crystal; symmetry; system; method; remark; result
tetragonal Al2Co5Ti3; P4/mmm; -; DFT (PBEsol); -; "c13 130.7 GPa; c33 295.6 GPa; c44 94.14 GPa; largest on-site spin moment 0.932 μB; polycrystalline Poisson's ratio ν (Hill average) 0.311; longitudinal sound velocity v_l (polycrystalline) 6.574 km s⁻¹"
orthorhombic AgY2Se; Cmcm; -; DFT (r2SCAN); -; "lattice parameter along the a axis 4.033 Å; lattice parameter b 23.25 Å; c lattice constant 4.181 Å; density 6.177 g/cm3; average nearest-neighbor distance ⟨d_NN⟩ 2.872 Å; min. internuclear distance 2.870 Å"
rhombohedral ordered Si0.5Ge0.25Sn0.25; R3m; neutral Ge vacancy (VGe) (site 1 of 2), 32-atom supercell, referenced to the pure elements; PET-OMat-S (machine-learned potential); -; formation energy E_f 1.67 eV
rhombohedral WSi4C5; R3m; neutral W interstitial (W_i), 40-atom supercell; DFT (r2SCAN); -; largest host-atom relaxation distance 0.270 Å
(11-20) trigonal TiCdInCl6 surface; P312; 13.2 Å thick film; DFT (r2SCAN); -; largest on-site spin moment 0.869 μB
IrNi14Ga; Amm2; neutral Ir-on-Ni antisite (site 6 of 7), 48-atom cell, from the pure elements; PET-OMat-S (machine-learned potential); -; formation energy E_f 0.39 eV
orthorhombic Cu2GeS2Se; Imm2; -; r2SCAN+D3(BJ)-ATM; -; average DOS within approximately ±0.4 eV of the Fermi level 0.077 states/eV per atom
Rh3Ti; -; (111) film, around 13 angstroms thick, outermost rhodium swapped out for iridium; DFT-LDA; -; average DOS within approximately ±0.2 eV of the Fermi level 1.012 states/eV per atom
Hf2ZrCo3; P4/mmm; -; DFT (r2SCAN); -; "lattice parameter along the a axis 3.178 Å; c lattice constant 9.573 Å"
monoclinic ordered Sn0.375Ge0.625; Cm; neutral Ge vacancy (VGe) (site 2 of 5), Ge-rich case, periodic cell with 32 atoms; hybrid DFT (HSE06); doubtful: it includes the strain energy of another functional's geometry; formation energy E_f 1.81 eV
(1 1 0) tetragonal Al2Ru3TaTi4 surface; P4mm; 6.4 Å thick film; BEEF-vdW; -; workfunction 4.58 eV
tetragonal Ag5CuAu2; I4/mmm; -; hybrid DFT (HSE06); -; E_form -0.02 eV per atom
rhombohedral BiCaO3; R3; -; SCAN+rVV10; -; E_form -2.03 eV per atom
tetragonal LaNaCs2Br2Cl4; I4/mmm; -; DFT (PBEsol); -; maximum phonon frequency at Γ (simulation cell) 263.3 1/cm
triclinic AuTe2Cl; P1; -; r2SCAN+D3(BJ); -; "isotropic shear modulus μ (Hill approximation) 13.82 GPa; aggregate Young's modulus Y (VRH) 36.95 GPa; polycrystalline Poisson's ratio ν (Hill average) 0.336"
Ti2CF2 MXene; -; neutral F interstitial (F_i), 35-atom supercell, referenced to the pure elements; HSE06+D3(BJ); doubtful: it includes the strain energy of another functional's geometry; formation energy E_f -2.36 eV
ZnIn2SiO6; R-3; Fe substituting for Si, 1 in 4; DD-RSH-CAM; doubtful; calculated largest eigenvalue gap in the neighborhood of the Fermi level 4.066 eV
hexagonal ordered GaSe0.75S0.25; P-6m2; -; PET-OMat-S+D3(BJ) (machine-learned potential); -; "isotropic shear modulus μ (Hill approximation) 19.82 GPa; aggregate Young's modulus Y (VRH) 49.30 GPa; c11 97.27 GPa; c12 27.38 GPa; c13 10.06 GPa; c33 36.96 GPa"
trigonal SnFe2Ba3O9; P-3m1; -; MACE-MPA-0 (machine-learned potential); -; "c44 58.83 GPa; maximum phonon frequency at Γ (simulation cell) 580.8 1/cm; polycrystalline Poisson's ratio ν (Hill average) 0.272; longitudinal sound velocity v_l (polycrystalline) 5.647 km s⁻¹; aggregate shear-wave velocity V_S 3.162 km s⁻¹; elastic-constant Debye temperature T_D 438.1 K"
(1 0 0) monoclinic AlGa2As3 surface; C2; 18.0 Å thick film; hybrid DFT (HSE06); -; calculated energy band gap 1.54 eV
Y3Ni2Si2; Immm; (010) surface, 10.1 Å film; DFT (r2SCAN); -; surface formation energy 1.63 J m⁻²
hexagonal trititanium aluminide (Ti3Al); P63/mmc; substitutional Sb impurity at the Ti site (SbTi), sublattice concentration 1/18; MACE-MPA-0+D3(BJ) (machine-learned potential); -; ΔE_sub -0.41 eV
(1 0 1) tetragonal NiIr4W5 surface; P4/mmm; 10.8 Å thick film; SOGGA; -; workfunction 4.49 eV
CsLiCu2Br4; I222; (001) surface, 13.5 Å film; hybrid DFT (HSE06); -; calculated E_g^dir 3.883 eV
(1 1 0) tetragonal SnCu2LaSb surface; P4/nmm; 4.4 Å thick film; hybrid DFT (HSE06); doubtful: the cells may differ in a second way, such as a distortion that only some of them made, so their differences needn't come from the stated change; workfunction 4.08 eV
RhCo2Ni9; P4/mmm; neutral Co-on-Rh antisite, 48-atom cell; DFT (PBEsol); -; "average DOS within approximately ±0.4 eV of the Fermi level 1.425 states/eV per atom; spin polarization around the Fermi energy -63.32 %; total spin magnetic moment of the cell 41.44 μB; largest on-site spin moment 1.809 μB"
orthorhombic GaNb3C; Cmcm; neutral Nb vacancy (VNb) (15-fold site), 30-atom supercell; DFT (PBEsol); -; average DOS within approximately ±0.4 eV of the Fermi level 0.517 states/eV per atom
(1 0 0) monoclinic Al3Cu4Ir3 surface; P2/m; 11.3 Å thick film; r2SCAN+SOC; -; calculated energy band gap 0.00 eV
(0 1 0) monoclinic CuLaSrSe3 surface; P21/m; 10.3 Å thick film; hybrid DFT (HSE06); -; calculated energy band gap 2.00 eV
tetragonal CdMgGe2P4; I-4; substitutional Si impurity at the P site (SiP), sublattice concentration 1/16; DFT (PBEsol); -; "total spin magnetic moment of the cell 0.976 μB; largest on-site spin moment 0.229 μB"
Mg3Hf2; R-3m; (11-20) surface, 7.9 Å film; DFT-LDA; -; workfunction 3.11 eV
monoclinic BiAlO3; C2/m; -; revTPSS; doubtful: it includes the strain energy of another functional's geometry; E_form -2.12 eV per atom